Computed values

Q: What does r2SCAN give for Pa3B2C4 [Immm]?
A: The Pa 6d partial density of states at the Fermi level per eV per Pa atom is 0.26, the Pa 5f partial density of states at the Fermi level per eV per Pa atom is 0.76, the B 2p partial density of states at the Fermi level per eV per B atom is 0.11 and the C 2p partial density of states at the Fermi level per eV per C atom is 0.092.

Task: estimate the r2SCAN result for Sc12Co6Si [Im-3].
Answer: Sc 3d partial density of states at the Fermi level per eV per Sc atom 0.40, Co 3d partial density of states at the Fermi level per eV per Co atom 0.28 and Si 3p partial density of states at the Fermi level per eV per Si atom 0.087

Q: What does r2SCAN+rVV10 give for IrHCl6 [C2/m]?
A: The Ir 5d partial density of states at the Fermi level per eV per Ir atom is 1.49, the H 1s partial density of states at the Fermi level per eV per H atom is 0.004 and the Cl 3p partial density of states at the Fermi level per eV per Cl atom is 0.38.

Task: estimate the r2SCAN result for La2Ni4GaP3 [P-4m2].
Answer: La 5d partial density of states at the Fermi level per eV per La atom 0.44, La 4f partial density of states at the Fermi level per eV per La atom 0.093, Ni 3d partial density of states at the Fermi level per eV per Ni atom 0.55, Ga 4s partial density of states at the Fermi level per eV per Ga atom 0.090, Ga 4p partial density of states at the Fermi level per eV per Ga atom 0.30 and P 3p partial density of states at the Fermi level per eV per P atom 0.29

Q: What does r2SCAN+rVV10 give for BaSrPdAl [R3m]?
A: The Ba 5d partial density of states at the Fermi level per eV per Ba atom is 0.73, the Sr 4d partial density of states at the Fermi level per eV per Sr atom is 0.49, the Pd 4d partial density of states at the Fermi level per eV per Pd atom is 0.17 and the Al 3p partial density of states at the Fermi level per eV per Al atom is 0.73.

Q: What does r2SCAN give for ordered Ti3Ga1.5Al0.5 [P21/m]?
A: The Ti 3d partial density of states at the Fermi level per eV per Ti atom is 0.70, the Ga 4s partial density of states at the Fermi level per eV per Ga atom is 0.007, the Ga 4p partial density of states at the Fermi level per eV per Ga atom is 0.12 and the Al 3p partial density of states at the Fermi level per eV per Al atom is 0.052.

Task: estimate the r2SCAN result for URuGa5 [P4/mmm].
Answer: U 6d partial density of states at the Fermi level per eV per U atom 0.32, U 5f partial density of states at the Fermi level per eV per U atom 1.73, Ru 4d partial density of states at the Fermi level per eV per Ru atom 0.56, Ga 4s partial density of states at the Fermi level per eV per Ga atom 0.019 and Ga 4p partial density of states at the Fermi level per eV per Ga atom 0.20

Task: estimate the r2SCAN+rVV10 result for SnGeSe3 [P-31m].
Answer: Sn 5s partial density of states at the Fermi level per eV per Sn atom 0.60, Sn 5p partial density of states at the Fermi level per eV per Sn atom 0.049, Ge 4s partial density of states at the Fermi level per eV per Ge atom 0.011, Ge 4p partial density of states at the Fermi level per eV per Ge atom 0.036 and Se 4p partial density of states at the Fermi level per eV per Se atom 0.49

Task: estimate the r2SCAN result for Y3Al3Sn2 [Cmcm].
Answer: Y 4d partial density of states at the Fermi level per eV per Y atom 0.76, Al 3p partial density of states at the Fermi level per eV per Al atom 0.27, Sn 5s partial density of states at the Fermi level per eV per Sn atom 0.032 and Sn 5p partial density of states at the Fermi level per eV per Sn atom 0.21

Q: What does r2SCAN+rVV10 give for La6P2NS3 [C2/m]?
A: The La 5d partial density of states at the Fermi level per eV per La atom is 0.55, the La 4f partial density of states at the Fermi level per eV per La atom is 0.086, the P 3p partial density of states at the Fermi level per eV per P atom is 0.074, the N 2p partial density of states at the Fermi level per eV per N atom is 0.042 and the S 3p partial density of states at the Fermi level per eV per S atom is 0.058.

Task: estimate the r2SCAN result for BaAu3Si2 [C2/m].
Answer: Ba 5d partial density of states at the Fermi level per eV per Ba atom 0.46, Au 5d partial density of states at the Fermi level per eV per Au atom 0.041 and Si 3p partial density of states at the Fermi level per eV per Si atom 0.18

Q: What does r2SCAN give for Na2ZnSi [Cmcm]?
A: The Zn 3d partial density of states at the Fermi level per eV per Zn atom is 0.001 and the Si 3p partial density of states at the Fermi level per eV per Si atom is 0.099.